DFT results

compound	space group	functional	calculated minimum direct band gap [eV]
LiPbLaHf3O9	P3m1, no. 156	PBE	3.705